Computed values

[PBEsol] α-cristobalite SiO2(101) with a single-silanol density of 4.9 nm⁻², band of the Si-O stretch of OH bonded to Al and Si (one mode per cell) at the reacting site after the step O-SiMe3* + AlMe2(OiPr) → O-AlMe(OiPr)* + SiMe4 (earlier: SiMe3(NMe2) binds at O-H and loses NMe2 as HNMe2), 1.6 nm² cell (remark: not checked against measurements; the product may have lower forms; less sure, as it couples to atoms that were held; rough, from few k-points): infrared intensity (per cell, summed over both in-plane directions) = 220 km/mol